Task: estimate the r2SCAN with HSE06 band edges result for an interstitial H atom in tetragonal MgAs2 [I4_122].
Answer: transition level (+1/−1) above E_v 1.13 eV and transition level (+1/−1) below E_c 0.36 eV

Q: What does r2SCAN with HSE06 band edges give for Cl on S's site in Mg3SeS2 [Immm] (remark: further charges may be stable)?
A: The donor level (+1/0) above E_v is 3.20 eV and the donor level (+1/0) below E_c is 0.02 eV.